Formula; Symmetry; Theory; Formation energy per atom [eV/atom]
Mg2Ge3O8; P63mc; HSE06 hybrid DFT; -2.05